Simulation summary

## Ru(CH2CHCH2)(CH2CHCH)* dissociation into Ru(CH2CHCH2)* and CH2CHCH* on Ru(0001)
optB88-vdW//rev-vdW-DF2 results
remark: the same calculation in rev-vdW-DF2 missed its lab check
activation barrier from the adsorbed reactant: 0.47 eV

## the reaction ScI3* → ScI2* + I* on Al/Sc-terminated Al3Sc(111)
r2SCAN+rVV10//rev-vdW-DF2 results
remark: the same calculation in rev-vdW-DF2 missed its lab check
activation barrier from the adsorbed reactant: 0.75 eV
energy of the transition state relative to the gas-phase reactant: -2.96 eV

## Al/Ir-terminated IrAl(110): AlH(N(CH3)2)* -> AlH* + N(CH3)2*
r2SCAN+rVV10//rev-vdW-DF2 results
remark: the same calculation in rev-vdW-DF2 missed its lab check; a bond is so stretched that an adsorbate may be little more than its pieces; the barrier may be far too high, as the path may not begin at the reactant's lowest pose
activation barrier from the adsorbed reactant: 1.28 eV

## the reaction Mo(HCl)N* → MoN* + HCl* on Mo/N-terminated β-Mo2N(001)
rev-vdW-DF2 results
remark: this method missed its lab check
activation barrier from the adsorbed reactant: 0.35 eV

## surface dissociation step CH3CHCH* + * → CH3CCH* + H* on N/Ti-terminated TiN(100)
RPBE//rev-vdW-DF2 results
activation barrier from the adsorbed reactant: 1.72 eV

## the reaction CHNH* → CH* + NH* on Mo/Si-terminated tetragonal MoSi2(110)
r2SCAN+rVV10//rev-vdW-DF2 results
remark: the same calculation in rev-vdW-DF2 missed its lab check
activation barrier from the adsorbed reactant: 1.22 eV

## reaction Zn(hfac)* → Zn* + hfac* on Rh(111), hfac: hexafluoroacetylacetonate
RPBE//rev-vdW-DF2 results
activation barrier from the adsorbed reactant: 0.20 eV

## elementary step CHCHCHCCH* + * → CHCCH* + C2H2* on Si-terminated TaSi2(10-12)
r2SCAN+rVV10//rev-vdW-DF2 results
remark: the same calculation in rev-vdW-DF2 missed its lab check
activation barrier from the adsorbed reactant: 0.99 eV

## *SiI2N(C(CH3)(NCH3))(CH3) → *SiIN(C(CH3)(NCH3))(CH3) + *I on NiSi(111) (Ni/Si-term.)
RPBE//rev-vdW-DF2 results
activation barrier from the adsorbed reactant: 0.14 eV

## reaction W((CH3)3CN)(N(CH3)2)2* → W(N(CH3)2)2* + (CH3)3CN* on W(110)
RPBE//rev-vdW-DF2 results
activation barrier from the adsorbed reactant: 1.37 eV

## the reaction C2H4* → 2 CH2* on Si-terminated CoSi2(111)
optB88-vdW//rev-vdW-DF2 results
remark: the same calculation in rev-vdW-DF2 missed its lab check; the barrier may be too low, as DFT didn't follow the whole path
activation barrier from the adsorbed reactant: 0.66 eV
energy of the transition state relative to the gas-phase reactant: 0.03 eV

## decomposition RhCl* ⟶ Rh* + Cl* over Al/Rh-terminated RhAl(110)
optB88-vdW//rev-vdW-DF2 results
remark: the same calculation in rev-vdW-DF2 missed its lab check
activation barrier from the adsorbed reactant: 0.10 eV

## reaction AlH2(N(CH3)2)* → AlH2* + N(CH3)2* on Al-terminated θ-CuAl2(001)
RPBE//rev-vdW-DF2 results
activation barrier from the adsorbed reactant: 0.82 eV
energy of the transition state relative to the gas-phase reactant: -0.60 eV

## the reaction cyclo[CH(SiCl2)CHCHCHCH]* → cyclo[CH(SiCl)CHCHCHCH]* + Cl* on Si-terminated ZrSi2(021) (axes c < a < b)
optB88-vdW//rev-vdW-DF2 results
remark: the same calculation in rev-vdW-DF2 missed its lab check
activation barrier from the adsorbed reactant: 0.63 eV

## elementary step NHN* → N2* + H* on the N-terminated (10-11) surface of ε-phase TaN
RPBE//rev-vdW-DF2 results
activation barrier from the adsorbed reactant: 1.31 eV

## the reaction Me-amd* → CH3CNCH3* + CH3N* on Si-terminated MnP-type RhSi(011) (axes b < a < c), Me-amd: N,N'-dimethylacetamidinate
r2SCAN+rVV10//rev-vdW-DF2 results
remark: the same calculation in rev-vdW-DF2 missed its lab check
activation barrier from the adsorbed reactant: 1.10 eV

## CH2C* → CH2* + C* on Al-terminated Al3Ta(110)
r2SCAN+rVV10//rev-vdW-DF2 results
remark: the same calculation in rev-vdW-DF2 missed its lab check
activation barrier from the adsorbed reactant: 1.89 eV

## surface reaction SiICH2CHCH2(a) → CH2CHCH2(a) + SiI(a) over Ni-terminated Ni2Si(100) (δ phase, axes b < a < c)
RPBE//rev-vdW-DF2 results
remark: the saddle has no imaginary mode on a rigid slab; an earlier saddle may be higher
activation barrier from the adsorbed reactant: 0.83 eV

## CH3C* → CH2C* + H* on Mo(111)
r2SCAN+rVV10//rev-vdW-DF2 results
remark: the same calculation in rev-vdW-DF2 missed its lab check
activation barrier from the adsorbed reactant: 0.34 eV

## H atom transfer from adsorbed CH2NH2 to the Al-terminated Al3Ti(110) surface, leaving CH2NH*
RPBE//rev-vdW-DF2 results
activation barrier from the adsorbed reactant: 1.30 eV

## decomposition of adsorbed SiIOCH(CH2N(CH3)2)(CH3) to adsorbed SiOCH(CH2N(CH3)2)(CH3) and an adsorbed iodine atom on the silicon-terminated (111) surface of NiSi2
RPBE//rev-vdW-DF2 results
remark: close to its periodic image, so may depend on the cell's size
activation barrier from the adsorbed reactant: 0.01 eV

## elementary step RuCl2(CO)2* + * → RuCl2(CO)* + CO* on Al-terminated RuAl(100)
optB88-vdW//rev-vdW-DF2 results
remark: the same calculation in rev-vdW-DF2 missed its lab check
activation barrier from the adsorbed reactant: 1.25 eV

## reaction Al(iPr-amd)(CH3)2* → Al(CH3)2* + iPr-amd* on Cu(111), iPr-amd: N,N'-diisopropylacetamidinate
r2SCAN+rVV10//rev-vdW-DF2 results
remark: the same calculation in rev-vdW-DF2 missed its lab check
activation barrier from the adsorbed reactant: 0.68 eV
energy of the transition state relative to the gas-phase reactant: -0.55 eV

## CH3N(C)CH2C(CH)O* dissociation into CH3N(C)CH2CO* and CH* on Ni(111)
RPBE//rev-vdW-DF2 results
activation barrier from the adsorbed reactant: 0.66 eV